We ran r²SCAN on Rb2Hf5TaN9 [Cm] and found that its density ρ is 8.85 g/cm³ and its E_coh per atom is 6.54 eV atom⁻¹.
When Ca16 Sb2 Si3 Te7 [Pm, monoclinic] is calculated with r²SCAN+rVV10, the magnetic moment is 0.00 Bohr magnetons per atom.
We ran G0W0@r²SCAN, before the exciton on O31 Se16 [C2, monoclinic] and found that its computed QP gap E_g (G₀W₀, no e–h interaction) is 3.58 eV.
We ran r²SCAN on Al8C3N4 [R-3m] (no spin) and found that its formation energy per atom is -0.91 eV atom⁻¹.
When the (010) surface of Ba4Cu3O6(O2) [Cmcm] is calculated with r²SCAN+U+rVV10, the E_vac − E_VBM is 4.49 eV.
We ran r²SCAN on N20 Zr19(0001) surface [R-3m, rhombohedral] and found that its electron work function is 6.64 eV.
When neutral Va_Se in Bi2 Se1 Sr4 [Pbam, orthorhombic] is calculated with r²SCAN, the total magnetic moment change ΔM upon vacancy formation is 0.00 Bohr magnetons.
When Co2 P2 Zr1 [I4/mmm, tetragonal] is calculated with a learned potential, on a structure that the potential relaxed and DFT didn't, the volume after relaxation with a machine-learning interatomic potential instead of DFT is 12.57 Å³ per atom, the MLFF formation energy E_form of the MLFF-optimised structure without DFT re-optimisation is -0.946 eV atom⁻¹ and the energy relative to competing phases from a machine-learning potential, on a geometry optimized with the potential but not with DFT is 58 meV per atom.
We ran r²SCAN on the (113) surface of Ni6V2O9 [P-1] and found that its surface energy σ is 1.09 J/m².
We ran GGA-PBEsol on Al6 Ge1 Ti3 [Cmmm, orthorhombic] and found that its shear modulus of elasticity is 72 GPa and its Young modulus is 178 GPa.
When In1 S6 Sc8 Se6 [C2/m, monoclinic] is calculated with r²SCAN, the average volume per atom is 23.9 Å³ per atom.
When Bi5 Nb3 O16(101) surface [P2, monoclinic] is calculated with r²SCAN (remark: may be polar), the surface energy σ is 0.91 J/m².